DFT results

In₀.₅Ga₀.₅As–AlAs₀.₄₃₇₅Sb₀.₅₆₂₅ heterointerface, pseudomorphic on InP(110) by HSE06+SOC -> electron barrier from the first layer into the second 0.799 eV, hole barrier from the first layer into the second -0.044 eV, calculated first layer's gap 0.644 eV, calculated second layer's gap 1.399 eV
Al₀.₅Ga₀.₅As–Al₀.₉₃₇₅Ga₀.₀₆₂₅As heterointerface, pseudomorphic on GaAs(001) by HSE06+SOC -> electron barrier from the first layer into the second -0.242 eV, hole barrier from the first layer into the second 0.254 eV, calculated first layer's gap 1.956 eV, calculated second layer's gap 1.968 eV
Al0.1875Ga0.8125Sb/AlSb on AlSb(001) by HSE06+SOC -> electron barrier from the first layer into the second 0.436 eV, hole barrier from the first layer into the second 0.416 eV, calculated first layer's gap 0.691 eV, calculated second layer's gap 1.543 eV
GaP–GaAs₀.₂₅P₀.₆₈₇₅Sb₀.₀₆₂₅ heterointerface, pseudomorphic on In₀.₁₂₅Ga₀.₈₇₅P(001) by HSE06+SOC -> electron barrier from the first layer into the second 0.102 eV, hole barrier from the first layer into the second -0.317 eV, calculated first layer's gap 2.069 eV, calculated second layer's gap 1.854 eV
In0.3125Al0.5Ga0.1875N/In0.1875Al0.5Ga0.3125N on GaN(0001) by HSE06+SOC -> electron barrier from the first layer into the second 0.443 eV, calculated second layer's gap 3.369 eV
SrSnO₃–Ca₀.₅Pb₀.₅SnO₃ heterointerface, pseudomorphic on SrSnO₃(001) by a dielectric-dependent hybrid+SOC (remark: this method failed a lab check: barrier for electrons) -> electron barrier from the first layer into the second 0.310 eV
MgS/Zn0.9375Cd0.0625Se on GaAs(001) by HSE06+SOC -> electron barrier from the first layer into the second -0.631 eV, hole barrier from the first layer into the second -1.673 eV, calculated first layer's gap 4.534 eV, calculated second layer's gap 2.230 eV
Al₀.₆₂₅Ga₀.₃₇₅Sb–AlSb heterointerface, pseudomorphic on AlSb(001) by HSE06+SOC -> electron barrier from the first layer into the second 0.064 eV, hole barrier from the first layer into the second 0.193 eV, calculated first layer's gap 1.286 eV, calculated second layer's gap 1.543 eV
GaAs₀.₀₆₂₅P₀.₉₃₇₅–Al₀.₁₂₅Ga₀.₈₇₅As₀.₄₃₇₅P₀.₅₆₂₅ heterointerface, pseudomorphic on AlP(001) by HSE06+SOC -> electron barrier from the first layer into the second -0.025 eV, hole barrier from the first layer into the second -0.201 eV, calculated first layer's gap 2.148 eV, calculated second layer's gap 1.922 eV
Al₀.₃₇₅Ga₀.₆₂₅P–GaP heterointerface, pseudomorphic on Al₀.₃₇₅Ga₀.₆₂₅P(001) by HSE06+SOC -> electron barrier from the first layer into the second 0.187 eV, hole barrier from the first layer into the second -0.233 eV, calculated first layer's gap 2.235 eV, calculated second layer's gap 2.190 eV
GaAs–GaAs₀.₅₆₂₅P₀.₂₅Sb₀.₁₈₇₅ heterointerface, pseudomorphic on GaAs(001) by HSE06+SOC -> electron barrier from the first layer into the second 0.132 eV, hole barrier from the first layer into the second -0.168 eV, calculated first layer's gap 1.304 eV, calculated second layer's gap 1.268 eV
CdS₀.₅₆₂₅Se₀.₄₃₇₅–Zn₀.₁₈₇₅Mg₀.₈₁₂₅S₀.₆₂₅Te₀.₃₇₅ heterointerface, pseudomorphic on InP(001) by HSE06+SOC -> electron barrier from the first layer into the second 1.393 eV, hole barrier from the first layer into the second -0.411 eV, calculated first layer's gap 1.697 eV, calculated second layer's gap 2.679 eV
Zn0.5Cd0.5S/ZnSe on GaAs(001) by HSE06+SOC -> electron barrier from the first layer into the second 0.375 eV, hole barrier from the first layer into the second -0.622 eV, calculated first layer's gap 2.565 eV, calculated second layer's gap 2.318 eV
Al0.125Ga0.875Sb/Al0.375Ga0.625Sb on GaSb(001) by HSE06+SOC -> electron barrier from the first layer into the second 0.236 eV, hole barrier from the first layer into the second 0.106 eV, calculated first layer's gap 0.716 eV, calculated second layer's gap 1.058 eV
In0.75Ga0.25As/In0.5Al0.5As on InP(001) by HSE06+SOC -> electron barrier from the first layer into the second 0.643 eV, hole barrier from the first layer into the second 0.337 eV, calculated first layer's gap 0.448 eV, calculated second layer's gap 1.429 eV
In0.25Ga0.75As/AlAs on GaAs(001) by HSE06+SOC -> electron barrier from the first layer into the second 0.345 eV, hole barrier from the first layer into the second 0.677 eV, calculated first layer's gap 0.950 eV, calculated second layer's gap 1.971 eV